{"compound": "cubic Pt(100) grown on orthorhombic Ba3P4(010)", "method": "r²SCAN+rVV10", "remark": "this method failed a lab check: work of separation", "work of separation [J/m2]": 2.67}
{"compound": "cubic Au(110) grown on cubic Li3NbO4(110), coincidence cell 2", "method": "r²SCAN+rVV10", "shortest interatomic distance across the interface [Å]": 2.20, "interfacial dipole [eV]": 1.04}
{"compound": "Si/SiGe (96.875% Ge) grown on Si0.25Ge0.75(001)", "method": "HSE06 + spin-orbit coupling", "band offset CBM(second layer) − CBM(first layer) [eV]": 0.733, "band offset VBM(first layer) − VBM(second layer) [eV]": -0.621, "calculated bandgap of the first layer [eV]": 0.627, "calculated bandgap of the second layer [eV]": 0.739}
{"compound": "cubic CuAu3(110) grown on orthorhombic Ba3P4(010)", "method": "r²SCAN+rVV10", "remark": "this method failed a lab check: work of separation", "work of separation [J/m2]": 1.58}
{"compound": "hexagonal WSe2(0001) covered by orthorhombic LaRhO3(110)", "method": "r²SCAN+rVV10 with HSE06 band edges", "band offset VBM(film) − VBM(substrate) [eV]": 0.130, "band offset CBM(film) − CBM(substrate) [eV]": 0.860}
{"compound": "orthorhombic Ca3AsN", "method": "derived from HSE06 and from an estimate of the branch point (r²SCAN)", "shifted charge neutrality level (CNL) above the VBM [eV]": 0.92}
{"compound": "orthorhombic SrH2(001) covered by orthorhombic AlInN2(010) [wurtzite (10-10)]", "method": "r²SCAN+rVV10 with HSE06 band edges", "band offset VBM(film) − VBM(substrate) [eV]": 0.488, "band offset CBM(film) − CBM(substrate) [eV]": -1.21}
{"compound": "Ir5Rh4", "space_group": "I4/mmm", "method": "r2SCAN meta-GGA", "ΔE_f [eV per atom]": -0.03}
{"compound": "ZnO/MgZnO (12.5% Mg) grown on In0.3125Al0.6875N(0001)", "method": "HSE06 + spin-orbit coupling", "remark": "this method failed a lab check: barrier for holes", "band offset VBM(first layer) − VBM(second layer) [eV]": 0.100}
{"compound": "hexagonal MoP(10-10) grown on monoclinic ScTaO4(010)", "method": "r²SCAN+rVV10", "shortest interatomic distance across the interface [Å]": 1.73, "interfacial dipole [eV]": 1.29}
{"compound": "cubic ErMg(100)/monoclinic La2Si2O7(011) interface", "method": "r²SCAN+rVV10 with HSE06 band edges", "remark": "this method failed a lab check: a barrier's change between two metals on one substrate; 4f levels left out", "n-type SBH [eV]": 1.68, "p-type SBH [eV]": 5.27}
{"compound": "tetragonal MgF2(110) grown on tetragonal SnO2(101), coincidence cell 4", "method": "r²SCAN+rVV10", "work of separation [J/m2]": 1.46, "shortest interatomic distance across the interface [Å]": 1.96, "interfacial dipole [eV]": -0.152}
{"compound": "rhombohedral LiPb(11-20) grown on cubic KZnF3(110), coincidence cell 2", "method": "r²SCAN+rVV10", "shortest interatomic distance across the interface [Å]": 1.73, "interfacial dipole [eV]": 0.198}
{"compound": "orthorhombic Cu2ZnSiS4(010) grown on tetragonal Cu2CdSiTe4(103)", "method": "r²SCAN+rVV10", "work of separation [J/m2]": 0.292, "shortest interatomic distance across the interface [Å]": 2.29, "interfacial dipole [eV]": -0.143}
{"compound": "Mo3La on amorphous HfO2", "method": "r2SCAN meta-GGA", "remark": "a learned potential made the glass", "Φ_m of the separated electrode [eV]": 2.85, "ideal work of separation with unrelaxed surfaces [J/m2]": 2.82}
{"compound": "rhombohedral SrCN2(01-12) grown on tetragonal CuInS2(101), coincidence cell 3", "method": "r²SCAN+rVV10", "work of separation [J/m2]": 0.596, "shortest interatomic distance across the interface [Å]": 2.19, "interfacial dipole [eV]": -1.08}
{"compound": "cubic TiN(100) grown on orthorhombic MoO3(100)", "method": "r²SCAN+rVV10", "remark": "this method failed a lab check: work of separation", "work of separation [J/m2]": 1.42}
{"compound": "P63/mmc Zr2InN(0001) on Pm-3m Pd3Sn(111)", "method": "r²SCAN+rVV10", "work of separation [J/m2]": 4.13, "shortest interatomic distance across the interface [Å]": 2.63, "contact potential V_c [eV]": -0.184}
{"compound": "cubic MgO(100) covered by cubic YNiSb(100)", "method": "r²SCAN+rVV10 with HSE06 band edges", "band offset VBM(film) − VBM(substrate) [eV]": 3.88, "band offset CBM(film) − CBM(substrate) [eV]": -2.41}
{"compound": "Fm-3m Pd(100) on Fm-3m ScN(100)", "method": "r²SCAN+rVV10", "remark": "this method failed a lab check: work of separation", "work of separation [J/m2]": 2.26}
{"compound": "hexagonal InGaO3(11-20) covered by cubic LiI(100)", "method": "r²SCAN+rVV10 with HSE06 band edges", "band offset VBM(film) − VBM(substrate) [eV]": 1.34, "band offset CBM(film) − CBM(substrate) [eV]": 3.01}
{"compound": "cubic Cu(100)/cubic ZrO2(111) interface, coincidence cell 3", "method": "r²SCAN+rVV10 with HSE06 band edges", "remark": "this method failed a lab check: a barrier's change between two metals on one substrate", "n-type SBH [eV]": 1.00, "p-type SBH [eV]": 3.99, "experimental value": "Cu on ZrO2: Schottky barrier for electrons 3.25 eV (ALD film on (100) Si, internal photoemission)"}
{"compound": "cubic LaN(100) grown on orthorhombic BaTiO3(100)", "method": "r²SCAN+rVV10", "work of separation [J/m2]": 1.78, "shortest interatomic distance across the interface [Å]": 1.94}
{"compound": "tetragonal CuGaSe2(103) covered by hexagonal MgMoN2(0001)", "method": "r²SCAN+rVV10 with HSE06 band edges", "band offset VBM(film) − VBM(substrate) [eV]": 0.722, "band offset CBM(film) − CBM(substrate) [eV]": 0.637}